{"compound": "ordered Hf0.5Zr0.5O2", "space_group": "P-1, triclinic", "system": "K replacing Hf (KHf), an ordered alloy", "method": "DD-RSH-CAM", "closest potassium–oxygen distance, charge state +1 [Å]": 2.33, "distance of the K atom from the lattice site, charge +1 [Å]": 0.68, "closest potassium–oxygen distance, charge state 0 [Å]": 2.31, "distance of the K atom from the lattice site, charge 0 [Å]": 0.23, "closest potassium–oxygen distance, charge state -1 [Å]": 2.31, "distance of the K atom from the lattice site, charge -1 [Å]": 0.20}